Calculated properties

compound	space group	method	enthalpy of formation [eV/atom]
orthorhombic SrNiN	Cmcm	r2SCAN+rVV10	-0.62
triclinic KSi$_3$AsS$_5$	P1	r2SCAN	-0.77
rhombohedral Al2BiAsO6	R3, rhombohedral	r2SCAN	-2.30
KHgSb	P63/mmc	HSE06	-0.44
SrGaO(BO3)	R3	HSE06	-2.53
tetragonal Mn$_5$B$_2$P	I4/mcm	r2SCAN	-0.43
orthorhombic ordered Cs$_{0.5}$K$_{0.5}$SrF$_3$	Pmc2$_1$	r2SCAN	-3.65
tetragonal KAg$_2$BaO$_4$	P4/mmm	r2SCAN	-1.13